First-principles data

Within PET-MAD-S 1.6 (machine-learned potential), KRb2Nb3O9 (P3m1) is found to have a polycrystalline shear wave velocity of 2.461 km s⁻¹ and a Θ$_{D}$ (elastic) of 345.7 K. Within MACE-MPA-0 (machine-learned potential), Ba$_{2}$SrCu$_{6}$Al$_{3}$ (No. 12) is found to have a polycrystalline shear wave velocity of 2.240 km s⁻¹ and a Θ$_{D}$ (elastic) of 261.2 K. Within SevenNet-l3i5 (machine-learned potential), CsKPt$_{3}$Se$_{4}$ (No. 42) is found to have a polycrystalline shear wave velocity of 0.828 km s⁻¹ and a Θ$_{D}$ (elastic) of 88.56 K. Y$_{3}$Fe$_{2}$Mg (No. 123) was studied in PBEsol, where its polycrystalline shear wave velocity equals 2.111 km s⁻¹ and its Θ$_{D}$ (elastic) equals 253.3 K. Mg2ZrO4 (C2/m) was studied in r2SCAN, where its polycrystalline shear wave velocity equals 4.114 km s⁻¹ and its Θ$_{D}$ (elastic) equals 584.1 K. Within LDA, Ca$_{4}$Te$_{3}$O (No. 221) is found to have a polycrystalline shear wave velocity of 2.679 km s⁻¹ and a Θ$_{D}$ (elastic) of 295.5 K. Within PBEsol, HfSnGe$_{2}$O$_{8}$ (No. 8) is found to have a polycrystalline shear wave velocity of 3.099 km s⁻¹ and a Θ$_{D}$ (elastic) of 450.7 K. Within PET-OMat-S (machine-learned potential), V6Cu3Ag (Amm2) is found to have a polycrystalline shear wave velocity of 2.595 km s⁻¹ and a Θ$_{D}$ (elastic) of 365.4 K. CdZn$_{2}$HgSe$_{3}$Te (No. 8) was studied in PBEsol, where its polycrystalline shear wave velocity equals 1.721 km s⁻¹ and its Θ$_{D}$ (elastic) equals 192.6 K. Ti$_{6}$MoWCo$_{4}$ (No. 139) was studied in EAM (force field), where its polycrystalline shear wave velocity equals 2.697 km s⁻¹ and its Θ$_{D}$ (elastic) equals 364.4 K. AgCd$_{2}$GaSe$_{2}$S$_{2}$ (No. 42) was studied in MACE-MPA-0 (machine-learned potential), where its polycrystalline shear wave velocity equals 1.760 km s⁻¹ and its Θ$_{D}$ (elastic) equals 198.8 K. Mg$_{2}$Si$_{2}$AsP$_{3}$ (No. 5) was studied in PET-OMAD-S (machine-learned potential), where its polycrystalline shear wave velocity equals 3.196 km s⁻¹ and its Θ$_{D}$ (elastic) equals 384.7 K. Within MACE-MPA-0 (machine-learned potential), ZrSc$_{5}$Ru$_{2}$Pt$_{4}$ (No. 139) is found to have a polycrystalline shear wave velocity of 2.142 km s⁻¹ and a Θ$_{D}$ (elastic) of 275.7 K. Mg$_{2}$Cd$_{2}$ZnS$_{5}$ (No. 44) was studied in PBEsol, where its polycrystalline shear wave velocity equals 2.333 km s⁻¹ and its Θ$_{D}$ (elastic) equals 276.2 K. Within PBEsol, Mg2PdO4 (Cmmm) is found to have a polycrystalline shear wave velocity of 3.910 km s⁻¹ and a Θ$_{D}$ (elastic) of 583.1 K. Within GAM, Sc2Se2Te (Immm) is found to have a polycrystalline shear wave velocity of 2.325 km s⁻¹ and a Θ$_{D}$ (elastic) of 251.0 K.